First-principles data

crystal & space group & system & theory & remark & result \\
\hline
triclinic CuAg$_3$Zn$_2$Sn$_2$S$_8$ & P1 & - & r²SCAN & doubtful: the gap is so narrow that the bands may be inverted & electron effective mass 0.12 m_e \\
KNa2PO3S & Cm & neutral K vacancy, 32-atom cell, from the pure elements & r²SCAN+rVV10 & - & defect formation enthalpy ΔH$_f$ 4.32 eV \\
Ga5PAs2Sb2 & I-4m2 & neutral Sb-on-As antisite, 30-atom cell & HLE16 & - & computed largest E$_g$ near the Fermi energy 0.451 eV; computed highest occupied to lowest unoccupied eigenvalue gap 0.451 eV \\
rhombohedral SrNiCu$_2$Ga$_4$ & R-3m & (10-10)-oriented surface, 3.6 Å thick layer & HSE03 & doubtful: it includes the strain energy of another functional's geometry & surface energy 1.06 J/m^2 \\
tetragonal LaSi$_2$TaO$_8$ & I-4 & neutral antisite tantalum on the silicon sublattice (TaSi) (site 2 of 2), supercell size: 24 atoms, reference: pure elements & GGA-PBEsol & - & defect formation enthalpy ΔH$_f$ 1.62 eV \\
tetragonal Ti$_5$Rh$_4$Pt & P4/mmm & - & HISS & - & computed band-gap energy 0.00 eV \\
monoclinic Li$_2$Ga$_2$SeTe$_3$ & C2 & - & HSE & - & computed band-gap energy 2.63 eV \\
Hf3SnO8 & P-43m & - & GGA-PBEsol & doubtful: two programs disagree under PBEsol & E$_f$ -3.07 eV atom⁻¹ \\
trigonal InGeS$_3$ & P-31m & - & PBEsol+D3(BJ) & - & min. optical phonon freq. at Γ (imag. as negative) 48.34 cm⁻¹ \\
PuIn & P4/mmm & (110) surface, 11.0 Å film & PBEsol+SOC & - & D(E) averaged from about 0.2 eV below to about 0.2 eV above E$_F$ 2.706 states/eV per atom \\
RuBi2O6 & C2/m & Ge substituting for Bi (8-fold site), 1 in 8 & r²SCAN & - & D(E) averaged from about 0.4 eV below to about 0.4 eV above E$_F$ 0.306 states/eV per atom \\
tetragonal IrAlO$_4$ & I4$_1$md & - & TM & - & D(E) averaged from about 0.4 eV below to about 0.4 eV above E$_F$ 0.315 states/eV per atom \\